We ran GGA-PBEsol on Cu2ZnGa2Se5 (Cm) and found that its formation enthalpy is -0.5 eV/atom.